Computed values

We ran DD-PBE0 on HSE06 geometries on the complex formed by zirconium-site tantalum and a native oxygen interstitial in baddeleyite (zirconia) (charge 0, spin 1/2, about C1 symmetry, nucleus: Zr with 7 O at 2.06 to 2.30 Å, 3.12 Å from the atom with the most spin) (remark: this charge is never the stable one; the sign means little, as η is near 1) and found that its ⁹¹Zr nuclear quadrupole coupling constant (NQCC) is 22.5 MHz.
When the complex formed by hafnium-site aluminum and hafnium-site yttrium in ordered Hf0.5Zr0.5O2 (Pc) (polar orthorhombic phase, Hf and Zr in alternate (001) planes, charge -1, spin 1/2, about C1 symmetry, nucleus: Zr with 7 O at 2.02 to 2.33 Å, 2.33 Å from the atom with the most spin) is calculated with DFT-HSE06 (remark: this charge is never the stable one), the ⁹¹Zr nuclear quadrupole coupling constant (NQCC) is -43.5 MHz, the quadrupolar asymmetry parameter ηQ is 0.63, the N↑ − N↓ in the atom's Voronoi cell is -0.007 electrons, the s-orbital spin population in the atom's PAW sphere is -0.001 electrons and the d contribution to the site's PAW-sphere spin magnetisation is -0.005 electrons.